| compound | case | method | remark | log₁₀ of the rate coefficient in cm³ molecule⁻¹ s⁻¹ at 100 °C in the high-pressure limit | log₁₀ of the rate coefficient in cm³ molecule⁻¹ s⁻¹ at 200 °C in the high-pressure limit | log₁₀ of the rate coefficient in cm³ molecule⁻¹ s⁻¹ at 300 °C in the high-pressure limit | log₁₀ of the rate coefficient in cm³ molecule⁻¹ s⁻¹ at 400 °C in the high-pressure limit |
|---|---|---|---|---|---|---|---|
| gas-phase reaction Hf(CH3O)3Cp + cyclo[CH2SiH2CH2SiH2] → Hf(CH2SiH2CH2SiH2(cyclo[CHCHCHCHCH]))(CH3O)3 | second reactant: a molecular model of a carbosilane ring of two Si; surface modeled: a low-k organosilicate | transition-state theory with Eckart tunneling on r2SCAN-D4//ωB97X-D3(BJ) | not checked against measurements; another of the model's groups binds in the highest saddle, which may lie too low | -40.0 | -35.0 | -31.6 | -29.3 |
| gas-phase conversion of RuCl4 to Ru(CH3O)Cl3 via protonolysis by CH3OH with release of HCl | - | transition-state theory with Eckart tunneling on ωB97M-V//ωB97X-D3(BJ) | this method missed its lab check on rates; a ground state's spin is unsure | -16.3 | -15.7 | -15.3 | -15.0 |
| gas-phase abstraction Ru(EtCp)2 + CH3 → Ru(cyclo[C(CHCH3)CHCHCHCH])(EtCp) + CH4 | - | transition-state theory with Eckart tunneling on PBE0-D3(BJ)//ωB97X-D3(BJ) | not checked against measurements | -16.4 | -15.7 | -15.3 | -14.9 |
| formation of MoO(BCl2O)Br2Cl from MoO2Br2 and BCl3 via gas-phase addition | - | transition-state theory with Eckart tunneling on PBE0-D3(BJ)//ωB97X-D3(BJ) | not checked against measurements; may be far slower at low pressure | -16.4 | -16.2 | -16.0 | -15.9 |